DFT results

1. intermetallic Zr2CoNi (P21/m, #11), (001) in-plane biaxial strain of -0.5%: optB88-vdW average DOS within approximately ±0.2 eV of the Fermi level 0.848 states/eV per atom
2. intermetallic NiAuIn2 (P4/mmm, #123), under an applied pressure of 10 GPa: HSE06 hybrid DFT (remark: doubtful: it relaxed to a cell whose proportions differ from the given one's by over 8%; without LO-TO splitting) highest Γ-point phonon frequency 188 cm-1